First-principles data

compound & case & theory & d(Cl–Cl) [Å] \\
\hline
gaseous chlorine (Cl2) & Cl atom (bonded to Cl; one of 2 alike), isolated molecule & r2SCAN+rVV10 & 1.99 \\